Crystal  Case  Functional  Remark  Si 2p3/2 core-level binding energy (CLBE, from the surface's pre-adsorption vacuum level, aligned to one measured peak) [eV]
HfO2(-111) (monoclinic, clean surface)  Si atom (in C3H10NSi; bonded to N and 3 C) of reacted SiMe3(NHSiMe3) (split into C3H9Si (on O) and C3H10NSi (on Hf)), coverage 0.76 × 10¹⁴ cm⁻²  r2SCAN ΔSCF on r2SCAN+rVV10 geometries  its lab check passed, but had no case like this; other products may be lower  105.14